Formula; Symmetry; Functional; V/N [A^3/atom]
MgBeF4; Cmcm; PBE0; 10.8